Simulation summary

AcZr2N3 (P-3m1) by r2SCAN meta-GGA => bulk modulus B 188 GPa
B2 ScRh by r2SCAN meta-GGA => average vacancy-set energy 1.91 eV
Ga$_{15}$HfSn$_{7}$IrO$_{40}$ (#1) by r2SCANh => calculated E$_{g}$ (with SOC) 1.46 eV, volumetric mass density 6.25 g cm⁻³, formation energy with respect to competing phases 99 meV/atom
ordered Ba$_{0.5}$Sr$_{0.5}$Hf$_{0.25}$Zr$_{0.75}$O$_{3}$ (#14) by r2SCAN meta-GGA => volume per atom 14.3 Å^3/atom